SCAN run on HAuO₂ [#62], at 10 gigapascals (remark: doubtful: it includes the strain energy of another functional's geometry) finished: ΔH relative to Pmn21 = -137.0 meV/atom